Crystal; Symmetry; Theory; Formation energy [eV/atom]
cubic manganese cobalt germanide (Mn2CoGe); No. 216; rSCAN; -0.1